Calculations on a (010)-oriented surface of Bi3SbSe2Te4 (Cm) (6.4 Å thick layer) with DFT (PBEsol) yield a surface energy of 0.51 J/m2.